First-principles data

crystal  space group  functional  result  expt.
NaMg2Zr2N  P-3m1  DFT (r2SCAN)  crystallographic density Dx 3.53 g cm⁻³; energy above the convex hull of competing phases 59 meV per atom; atomisation energy per atom 4.08 eV/atom; total density of states (TDOS) at EF 0.29 per eV per atom  -
Ba3SrHf4O12  Im-3m  DFT (r2SCAN)  crystallographic density Dx 8.10 g cm⁻³; energy above the convex hull of competing phases 11 meV per atom; atomisation energy per atom 7.03 eV/atom  -
Pd6In2B  P63mc  DFT (PBEsol)  crystallographic density Dx 10.93 g cm⁻³; energy above the convex hull of competing phases 18 meV per atom; total density of states (TDOS) at EF 0.34 per eV per atom  -
La6Ga2Ge  P-62m  DFT (r2SCAN)  crystallographic density Dx 6.27 g cm⁻³; energy above the convex hull of competing phases 14 meV per atom; atomisation energy per atom 4.26 eV/atom; total density of states (TDOS) at EF 0.77 per eV per atom  -
BaCu3PaSe5  C2/m  DFT (r2SCAN)  crystallographic density Dx 6.34 g cm⁻³; energy above the convex hull of competing phases -17 meV per atom; atomisation energy per atom 4.41 eV/atom  -
SrZn3Al2  Cmmm  DFT (r2SCAN)  crystallographic density Dx 4.93 g cm⁻³; energy above the convex hull of competing phases 46 meV per atom; atomisation energy per atom 2.48 eV/atom; total density of states (TDOS) at EF 0.24 per eV per atom  -
Heusler Co2NbGa  -  DFT (r2SCAN)  crystallographic density Dx 8.96 g cm⁻³; energy above the convex hull of competing phases -117 meV per atom; atomisation energy per atom 5.03 eV/atom; total density of states (TDOS) at EF 0.20 per eV per atom  -
ZnSc5Nb6O24  P1  DFT (r2SCAN)  crystallographic density Dx 4.90 g cm⁻³; energy above the convex hull of competing phases 42 meV per atom; atomisation energy per atom 6.70 eV/atom  -
Cs6Sc8O15  C2/m  r²SCAN+rVV10  crystallographic density Dx 4.83 g cm⁻³; energy above the convex hull of competing phases 44 meV per atom; atomisation energy per atom 5.89 eV/atom  -
Ga2(NH2)F5  C2  DFT (r2SCAN)  crystallographic density Dx 4.23 g cm⁻³; energy above the convex hull of competing phases 16 meV per atom; atomisation energy per atom 4.05 eV/atom  -
Sc2HfN3  I4/mmm  DFT (r2SCAN)  crystallographic density Dx 7.54 g cm⁻³; energy above the convex hull of competing phases 7 meV per atom; atomisation energy per atom 6.95 eV/atom; total density of states (TDOS) at EF 0.17 per eV per atom  -
Ba2Nb5O9  P4/mmm  DFT (r2SCAN)  crystallographic density Dx 6.86 g cm⁻³; energy above the convex hull of competing phases -11 meV per atom; atomisation energy per atom 6.68 eV/atom; total density of states (TDOS) at EF 0.14 per eV per atom  -
CaTh4(AsO4)6  I-4m2  DFT (r2SCAN)  crystallographic density Dx 5.92 g cm⁻³; energy above the convex hull of competing phases 19 meV per atom; atomisation energy per atom 5.65 eV/atom  -
Cs3Ag3Sb2  R-3m  r²SCAN+rVV10  crystallographic density Dx 5.54 g cm⁻³; energy above the convex hull of competing phases -13 meV per atom; atomisation energy per atom 2.60 eV/atom  -
Ti9Si5Te2  P21/c  DFT (PBEsol)  crystallographic density Dx 5.34 g cm⁻³; energy above the convex hull of competing phases 8 meV per atom; total density of states (TDOS) at EF 0.61 per eV per atom  -
BaPb6Bi  Fm-3m  r²SCAN+rVV10  crystallographic density Dx 10.29 g cm⁻³; energy above the convex hull of competing phases 121 meV per atom; atomisation energy per atom 3.07 eV/atom; total density of states (TDOS) at EF 0.57 per eV per atom  -
Rh2Se3  Pbcn  r²SCAN+rVV10  crystallographic density Dx 8.11 g cm⁻³; energy above the convex hull of competing phases -17 meV per atom; atomisation energy per atom 4.47 eV/atom; total density of states (TDOS) at EF 0.06 per eV per atom  -
InAl(BO3)2  R32  DFT (r2SCAN)  crystallographic density Dx 4.70 g cm⁻³; energy above the convex hull of competing phases 23 meV per atom; atomisation energy per atom 6.12 eV/atom  -
Zr3Al2Ge  Cmcm  DFT (r2SCAN)  crystallographic density Dx 5.68 g cm⁻³; energy above the convex hull of competing phases 34 meV per atom; atomisation energy per atom 5.37 eV/atom; total density of states (TDOS) at EF 0.52 per eV per atom  -
Sc2W3O12 (scandium tungstate)  Ia-3d  DFT (r2SCAN)  crystallographic density Dx 4.83 g cm⁻³; energy above the convex hull of competing phases 55 meV per atom; atomisation energy per atom 6.62 eV/atom  Sc2W3O12 (Pbcn): density 4.49 g/cm³
Hf2Au4ZnIn  P4/mmm  DFT (r2SCAN)  crystallographic density Dx 15.05 g cm⁻³; atomisation energy per atom 4.24 eV/atom; total density of states (TDOS) at EF 0.27 per eV per atom  -
PdTe (palladium monotelluride)  R-3m  rev-vdW-DF2  crystallographic density Dx 8.16 g cm⁻³; energy above the convex hull of competing phases 104 meV per atom; total density of states (TDOS) at EF 0.59 per eV per atom  PdTe (kotulskite, nickeline type, P63/mmc): density 9.18 g/cm³
Ir5Pt6Cu4  P3m1  DFT (r2SCAN)  crystallographic density Dx 18.82 g cm⁻³; energy above the convex hull of competing phases 23 meV per atom; atomisation energy per atom 5.75 eV/atom; total density of states (TDOS) at EF 0.75 per eV per atom  -
BeAl2SnN4  I-42m  DFT (r2SCAN)  crystallographic density Dx 4.60 g cm⁻³; energy above the convex hull of competing phases 60 meV per atom; atomisation energy per atom 5.19 eV/atom  -
TiTa11WSi3B14  Pmmn  DFT (PBEsol)  crystallographic density Dx 12.50 g cm⁻³; energy above the convex hull of competing phases 25 meV per atom; total density of states (TDOS) at EF 0.22 per eV per atom  -
Cu2CdGe3S8  C2  DFT (r2SCAN)  crystallographic density Dx 3.95 g cm⁻³; energy above the convex hull of competing phases 44 meV per atom; atomisation energy per atom 3.56 eV/atom  -
Al3AsS3  Cmc21  r²SCAN+rVV10  crystallographic density Dx 2.70 g cm⁻³; energy above the convex hull of competing phases 35 meV per atom; atomisation energy per atom 4.40 eV/atom  -
Cs3Na2Ti8O18  Cm  DFT (r2SCAN)  crystallographic density Dx 4.06 g cm⁻³; energy above the convex hull of competing phases 39 meV per atom; atomisation energy per atom 5.98 eV/atom; total density of states (TDOS) at EF 0.20 per eV per atom  -
ZnBeTe2  I-42d  r²SCAN+rVV10  crystallographic density Dx 5.46 g cm⁻³; energy above the convex hull of competing phases 6 meV per atom; atomisation energy per atom 3.14 eV/atom  -
Ba2NiPd2PtTl2In2  Pm  DFT (r2SCAN)  crystallographic density Dx 9.29 g cm⁻³; energy above the convex hull of competing phases 70 meV per atom; atomisation energy per atom 3.67 eV/atom; total density of states (TDOS) at EF 0.64 per eV per atom  -
PbHf2O5  P-1  DFT (r2SCAN)  crystallographic density Dx 9.78 g cm⁻³; energy above the convex hull of competing phases 101 meV per atom; atomisation energy per atom 6.78 eV/atom  -
Rb4Y2CdHfO8  Cmce  r²SCAN+rVV10  crystallographic density Dx 6.04 g cm⁻³; energy above the convex hull of competing phases 19 meV per atom; atomisation energy per atom 5.36 eV/atom  -